According to r2SCAN on HSE06 geometries, the Ga-vacancy pair (Ga_Al–V_O) in corundum (Al2O3) (q = +1, S = 1/2, approximately C1 symmetry) (remark: this charge is never the stable one) has a summed spin population Σρ(Al) of 0.30 electrons, a summed spin population Σρ(Ga) of 0.32 electrons and a summed spin population Σρ(O) of 0.38 electrons.